formula  symmetry  method  mean longitudinal polar phonon [meV]
PrLuSe3  Cmcm  r2SCAN+rVV10 and r2SCAN  25
wurtzite-derived N4WZn3  -  r²SCAN  67
Li3S3Sb  Pna21  r²SCAN  39
K3SbSe4  R3c  r2SCAN+rVV10 and r2SCAN  19